Simulation summary

Compound & Symmetry & Case & Theory & Remark & Average relaxation-induced bond strain with respect to the ideal as-cut geometry [%] & Maximum wire width measured from nucleus to nucleus [angstrom] \\
\hline
ZrSi2 & Cmcm & free-standing 0.93 nm diameter [001] nanowire, 15 atoms per repeat, as Zr5Si10 & r2SCAN & partly reconstructed from the ideal cut; magnetic here, unlike the bulk, perhaps spuriously & -0.4 & 8.6 \\